First-principles data

According to r²SCAN+rVV10, the reaction F* + MoO2Cl2 → MoO2FCl2* (bound by one of its O in the place of that F) on TiN(111) capped with a complete F layer in place of the next N layer (supercell area of 0.93 nm²) (remark: this method missed its lab check on barriers; a higher saddle may lie on the way; includes a rearrangement of the surface; the saddle may be that of another motion) has an activation energy E_a referenced to the adsorbed state of 0.02 eV. At the r²SCAN+rVV10 level, the reaction Ru(acac)(CO)2* + H2 → RuH(CO)2* + Hacac on amorphous Si3N4 with 4.3 NH2 and 4.3 NH per nm², carrying the product of N-H* + Ru(acac)2(CO)2 → N-Ru(acac)(CO)2* + Hacac (supercell area of 2.33 nm²) (remark: not checked against measurements; its edge-sharing tetrahedra may be unusually reactive; one patch of a glass that a learned potential made; the precursor's own reaction is doubtful; the slab has a lower form) shows an activation energy E_a referenced to the adsorbed state of 0.99 eV, an apparent activation energy relative to the separated reactants of 0.52 eV, a ΔE, separated reactants → adsorbed products of -0.04 eV, a ΔE, separated reactants → separated products of 0.26 eV and a desorption energy E_des of the gas-phase product of 0.30 eV. At the r²SCAN+rVV10 level, the reaction CH3S* + H2O → MeSH + OH* at a full inhibitor layer of methanethiol (bound by MeSH → CH3S* + ½ H2; 8.1 per nm²) on clean W(110) surface (supercell area of 1.48 nm²) (remark: this method missed its lab check on layers' densities and losses; a higher saddle may lie on the way; other bonds change too) shows an activation energy E_a referenced to the adsorbed state of 1.52 eV and an apparent activation energy relative to the separated reactants of 1.18 eV. At the r²SCAN+rVV10 level, the reaction GeCl4 → GeCl3* + Cl* on amorphous HfO2 surface with an OH density of 6.7 nm⁻² (supercell area of 1.19 nm²) (remark: this method missed its lab check on barriers; a higher saddle may lie on the way; a lower path may exist; one patch of a glass that a learned potential made) shows an activation energy E_a referenced to the adsorbed state of 0.58 eV and an apparent activation energy relative to the separated reactants of -0.79 eV.